MoVN (Imma, orthorhombic) | WC | N(E) within ~0.2 eV of E<sub>F</sub> 0.507 states/eV per atom
Au<sub>2</sub>NaKTe<sub>2</sub> (P-3m1, trigonal) | MACE-MPA-0 (machine-learned potential) | bulk modulus B 29 GPa
HgNa<sub>2</sub>Cl<sub>2</sub>Br<sub>2</sub> (C2, monoclinic) | DFT (r2SCAN) | theoretical density 3.957 g cm⁻³ | ⟨d<sub>NN</sub>⟩ 2.645 Å | lattice parameter a 7.806 Å | b lattice parameter 13.66 Å | cell length c 4.130 Å | conventional unit-cell parameter β 114.5 °
Zn<sub>4</sub>AuZr (P6/mmm, hexagonal) | DFT (LDA) | cell volume per atom 15.1 Å³ per atom
PdPtSi<sub>4</sub> (P4/mmm, tetragonal), at 15 GPa | DFT-PBEsol | lowest zone-center optical phonon frequency (negative if imaginary) 80.21 cm^-1
LaCu4Ga (Cmmm) | DFT-PBEsol | formation enthalpy -0.27 eV atom⁻¹
manganese(II) hexafluorotitanate (MnTiF<sub>6</sub>) (R-3, rhombohedral) | PBEsol+SOC | maximum local spin moment 4.508 Bohr magnetons | largest absolute orbital contribution to an atom's magnetic moment 0.001 Bohr magnetons
CsIrS2 (P-3m1, No. 164) | AM05 | calculated E<sub>g</sub> (direct) 1.485 eV